First-principles data

Mo [Im-3m], cleavage through a sheet of Be on Mo sites in the (100) plane, 2.52 Be per nm² or 1 per 4 primitive cells of the plane, neutral cell, cut between atomic planes 1.58 Å apart
functional: DFT (r2SCAN)
remark: r2SCAN probably overstates the clean faces' magnetism
cohesive stress at a rigid separation of 0.25 Å: 28.7 GPa
cohesive stress at a rigid separation of 0.45 Å: 38.5 GPa
cohesive stress at a rigid separation of 0.65 Å: 40.7 GPa
cohesive stress at a rigid separation of 0.9 Å: 37.6 GPa
cohesive stress at a rigid separation of 1.4 Å: 25.7 GPa
cohesive stress at a rigid separation of 2.2 Å: 11.1 GPa

Al2O3 (alumina) [R-3c], brittle cleavage along a (01-12) sheet of Sc solutes occupying Al lattice sites, corundum-type structure, 2.05 Sc per nm² or 1 per 2 primitive cells of the plane, neutral cell, cut between atomic planes 1.35 Å apart, with O outermost on both sides
functional: DFT (r2SCAN)
cohesive stress at a rigid separation of 2.2 Å: 3.84 GPa

Cu (copper) [Fm-3m], brittle cleavage along a (100) sheet of Ga solutes occupying Cu lattice sites, 3.92 Ga atoms/nm² (1 per 4 primitive surface cells), charge-neutral supercell, cleaved between atomic layers 1.79 Å apart
functional: DFT (r2SCAN)
cohesive stress at a rigid separation of 2.2 Å: 4.34 GPa

PbSe (lead selenide) [Fm-3m], mode I cleavage on (111), split across an interplanar gap of 1.78 Å, exposing selenium on one face and lead on the opposite face
functional: DFT (r2SCAN)
cohesive stress at a rigid separation of 0.15 Å: 4.20 GPa
cohesive stress at a rigid separation of 0.3 Å: 7.58 GPa
cohesive stress at a rigid separation of 0.45 Å: 10.1 GPa
cohesive stress at a rigid separation of 0.6 Å: 11.9 GPa
cohesive stress at a rigid separation of 0.8 Å: 13.1 GPa
cohesive stress at a rigid separation of 0.96 Å: 13.4 GPa

AlN (aluminum nitride) [P63mc], mode I cleavage on (0001), wurtzite, cleaved between planes 1.90 Å apart, Al-terminated on one face and N-terminated on the other
functional: DFT (r2SCAN)
cohesive stress at a rigid separation of 1.4 Å: 34.2 GPa
cohesive stress at a rigid separation of 1.9 Å: 16.1 GPa
cohesive stress at a rigid separation of 2.6 Å: 3.93 GPa
cohesive stress at a rigid separation of 3.6 Å: 0.74 GPa

CoSi2 (cobalt disilicide) [Fm-3m], brittle cleavage along a (111) sheet of O solutes occupying Si lattice sites, fluorite lattice, O sheet at 2.05 per nm² = 1 per 4 2D primitive cells, neutral cell, interplanar spacing at the cut 1.53 Å, Si termination on both cleaved faces
functional: DFT (r2SCAN)
remark: r2SCAN probably overstates the clean faces' magnetism
cohesive stress at a rigid separation of 0.25 Å: 22.2 GPa
cohesive stress at a rigid separation of 0.45 Å: 25.5 GPa
cohesive stress at a rigid separation of 0.65 Å: 23.0 GPa
cohesive stress at a rigid separation of 0.9 Å: 16.9 GPa
cohesive stress at a rigid separation of 1.4 Å: 8.04 GPa
cohesive stress at a rigid separation of 2.2 Å: 2.57 GPa

ZrB2 [P6/mmm], cleavage on the (10-10) plane, AlB2-type structure, cut between atomic planes 0.91 Å apart, with B outermost on one side and Zr on the other
functional: DFT (r2SCAN)
remark: r2SCAN probably overstates the clean faces' magnetism
cohesive stress at a rigid separation of 0.15 Å: 29.1 GPa
cohesive stress at a rigid separation of 0.3 Å: 45.2 GPa
cohesive stress at a rigid separation of 0.45 Å: 52.5 GPa
cohesive stress at a rigid separation of 0.6 Å: 54.0 GPa
cohesive stress at a rigid separation of 0.8 Å: 50.7 GPa
cohesive stress at a rigid separation of 1.05 Å: 42.2 GPa

InP (indium phosphide) [F-43m], mode I cleavage on (100), split across an interplanar gap of 1.48 Å, exposing phosphorus on one face and indium on the opposite face
functional: DFT (r2SCAN)
cohesive stress at a rigid separation of 0.15 Å: 7.84 GPa
cohesive stress at a rigid separation of 0.3 Å: 14.3 GPa
cohesive stress at a rigid separation of 0.45 Å: 19.0 GPa
cohesive stress at a rigid separation of 0.6 Å: 22.2 GPa
cohesive stress at a rigid separation of 0.8 Å: 23.9 GPa
cohesive stress at a rigid separation of 0.84 Å: 24.1 GPa

Ga2O3 (gallium oxide) [C2/m], brittle cleavage on a (100) plane containing an interstitial hydrogen layer, β-Ga2O3-type, lattice b < c < a, β = 104°, H at 5.64/nm² or 1 per primitive surface cell, charge-neutral, 1.83 Å gap at the cut, O-terminated top and bottom
functional: DFT (r2SCAN)
cohesive stress at a rigid separation of 2.2 Å: 1.64 GPa

PdCu [Pm-3m], mode I cleavage on (111), split across an interplanar gap of 0.86 Å, exposing copper on one face and palladium on the opposite face
functional: DFT (r2SCAN)
cohesive stress at a rigid separation of 1.4 Å: 15.5 GPa
cohesive stress at a rigid separation of 1.9 Å: 9.54 GPa
cohesive stress at a rigid separation of 2.6 Å: 4.15 GPa
cohesive stress at a rigid separation of 3.6 Å: 0.98 GPa

ScN (scandium nitride) [Fm-3m], mode I cleavage on (211), both surfaces Sc–N terminated, initial interplanar distance 0.92 Å at the cleavage plane
functional: DFT (r2SCAN)
cohesive stress at a rigid separation of 0.15 Å: 24.1 GPa
cohesive stress at a rigid separation of 0.3 Å: 39.6 GPa
cohesive stress at a rigid separation of 0.45 Å: 48.7 GPa
cohesive stress at a rigid separation of 0.6 Å: 53.0 GPa
cohesive stress at a rigid separation of 0.71 Å: 53.9 GPa
cohesive stress at a rigid separation of 0.8 Å: 53.5 GPa

ZnS [P63mc], cleavage on the (0001) plane, wurtzite structure, cut between atomic planes 2.34 Å apart, with Zn outermost on one side and S on the other
functional: DFT (r2SCAN)
cohesive stress at a rigid separation of 1.05 Å: 14.9 GPa
cohesive stress at a rigid separation of 1.4 Å: 12.0 GPa
cohesive stress at a rigid separation of 1.9 Å: 7.25 GPa
cohesive stress at a rigid separation of 2.6 Å: 3.39 GPa
cohesive stress at a rigid separation of 3.6 Å: 1.20 GPa